Computed values

The (100) surface plane of ScSrSb in P4/nmm, tetragonal (11.3 Å film) was studied in r2SCAN+SOC (remark: doubtful: it includes the strain energy of another functional's geometry), where its surface energy equals 0.8 J/m2.

The (0001) surface of Bi3Se3O in P63/m (6.0 Å film) was studied in r2SCAN+rVV10, where its work function equals 3.5 eV.

A (001)-oriented film of permanganate of potash (KMnO4) (about 11 Å thick) was studied in HSE06, where its computed smallest direct gap equals 3.234 eV.

Within HSE06, the (110) surface plane of NiPtCo3Fe5 in P4mm, tetragonal (3.8 Å film) is found to have a density of states within about 0.2 eV of the Fermi level of 0.220 states/eV per atom, a spin polarisation near the Fermi level of -4.24 % and a largest spin moment on one atom of 3.507 μB.

NiMnAc2O6 in C2/m, monoclinic was studied in r2SCAN+rVV10, where its largest spin moment on one atom equals 2.782 μB.

Within PET-OMAD-S (machine-learned potential), the (311) surface plane of L12 Cu3Au in Pm-3m, cubic (6.7 Å film) is found to have a surface energy of 1.7 J/m2.

Within r2SCAN, Pb substituting for As in lautite (CuAsS) in Pnma (1 in 16) is found to have a lattice constant a of 11.37 Å, a lattice constant b of 3.795 Å, a lattice constant c of 5.425 Å, a mean distance from the doped site to its 4 nearest neighbours of 2.704 Å and a change in volume per atom of 1.241 %.

Within r2SCAN, the (100) surface of YPt3P in I4mm (5.9 Å film) is found to have a surface energy of 1.6 J/m2.

Within PBEsol, a neutral native fluorine interstitial in IrCs3F6 in C2/m, monoclinic (30-atom cell) is found to have a net spin moment of the cell of 1 μB.

Within r2SCAN, indium on the tin site in SnPt7 in Fm-3m, cubic (1 in 4) is found to have a lattice constant a of 7.963 Å, a mean distance from the doped site to its 12 nearest neighbours of 2.814 Å and a change in volume per atom of -0.136 %.

A neutral native boron interstitial in Sr4NaB3N6 in Im-3m, cubic (28-atom cell, from the pure elements) was studied in r2SCAN+D3(BJ)-ATM, where its formation energy equals 3.5 eV.

Within r2SCAN+rVV10, the (100) surface plane of Y3AsS2 in Immm, orthorhombic (7.9 Å film) is found to have a density of states within about 0.2 eV of the Fermi level of 0.466 states/eV per atom.

Within PBEsol, aluminum on the palladium site in cubic palladium diselenide (1 in 8) is found to have a density of states within about 0.4 eV of the Fermi level of 0.583 states/eV per atom.

Ag2TeS2Se in Cmc21, orthorhombic was studied in MS1, where its computed smallest direct gap equals 1.733 eV.

A neutral vanadium-on-titanium antisite in VTi2C in P63/mmc, hexagonal (32-atom cell) was studied in HSE06 (remark: doubtful: the cells may differ in a second way, such as a distortion that only some of them made, so their differences needn't come from the stated change), where its density of states within about 0.4 eV of the Fermi level equals 0.598 states/eV per atom.

Within PBEsol, Al2CuNi3 in P4/mmm, tetragonal is found to have a volume of 11 Å³/atom.